Computed values

Cd2MgS2Te in P3m1, #156 by HSE06 -> computed Eg^dir 1.006 eV